Simulation summary

PET-OMat-S (machine-learned potential) predicts that ZrMoN2 (space group P-6m2) has a volume of 11 Å³/atom. SevenNet-l3i5 (machine-learned potential) predicts that HfTiO$_4$ (space group I-4m2, tetragonal) (remark: without LO-TO splitting) has a highest zone-center phonon of 646 cm-1. r²SCAN predicts that InF$_3$ (space group R-3c, rhombohedral) (10 GPa) has a lowest optical phonon at the zone centre (negative if imaginary) of 66.76 cm⁻¹. HSE06@PBE predicts that Cd$_4$Zn$_2$SSe$_5$ (space group P3m1, trigonal) ((0001) biaxial strain, ε = -1%) has a calculated band gap of 1.5 eV. MACE-MPA-0 (machine-learned potential) gives B$_3$Al$_2$As$_5$ (space group C2, monoclinic) a formation energy of 0.0 eV/atom. GGA-PBEsol predicts that La$_3$FeAl$_2$O$_9$ (space group Cmmm, orthorhombic) ((001) biaxial strain, ε = +1.5%) has a lattice constant a of 5.441 Å, a lattice constant b of 16.33 Å, a lattice constant c of 3.764 Å, a density of 6.658 g/cm³, a mean distance to the nearest neighbour of 2.043 Å and a shortest distance from Fe to its first shell of neighbours of 1.882 Å. MACE-MPA-0+D3(BJ) (machine-learned potential) gives CaTi$_2$SnO$_6$ (space group P4/mmm, tetragonal) (remark: without LO-TO splitting) a highest zone-center phonon of 798 cm-1. GGA-PBE gives SbGaNAs (space group P3m1, trigonal) a volume of 21 Å³/atom.